Computed values

According to DFT (PBEsol), S at the Se position in RbCo₂Se₂ (I4/mmm) (substitution level 1/10) has a substitution energy E_sub of -0.54 eV.

At the HSE06+D3 level, MgSbSe₃ (R3̄) shows a computed bandgap of 1.94 eV.

At the r2SCAN+SOC level, a neutral missing C atom (site 1 of 2) in NbC (P6₃/mmc) (48-atom host supercell, Nb-rich regime) shows an E_f of -0.66 eV.

At the HLE17 level, the (100) face of Ir₅Rh₄ (I4/mmm) (4.0 Å thick layer) shows a N(E) within ~0.2 eV of EF of 1.972 states/eV per atom.